LAK on r2SCAN geometries gives an O atom (bonded to 2 In and 1 Ga; 3.23 Å from the defect) at an O vacancy (charge 0; the missing O was bonded to 1 In and 2 Zn; nearest metals Zn at 1.6 Å, In at 1.8 Å, Zn at 2.1 Å, Zn at 3.8 Å and In at 4.0 Å) in underdense amorphous InGaZnO<sub>4</sub> of density 5.24 g/cm³ (remark: such values missed their lab check; a learned potential made the glass) an electric quadrupole coupling constant C_Q of the O-17 nucleus of 4.25 MHz.